{"compound": "SiO2(101) (α-cristobalite, 4.9 single silanols/nm²)", "system": "band of the symmetric C-H stretch of CH2 bonded to C and Zn (one mode per cell) at the reacting site after the step Hf-O-H* + ZnEt2 → Hf-O-ZnEt* + C2H6 (earlier: HfCl4 binds at O-H and loses Cl as HCl, then H2O replaces the grafted group's Cl with OH, releasing HCl (three times)), 1.6 nm² supercell", "method": "PBEsol", "remark": "another conformer than in r2SCAN+rVV10; the product may have lower forms", "mean bond distance of the stretching bonds [Å]": 1.105}